Computed values

Q: What does PET-OMat-S (machine-learned potential) give for Al3AsBi2 (No. 156)?
A: The incompressibility is 45 GPa.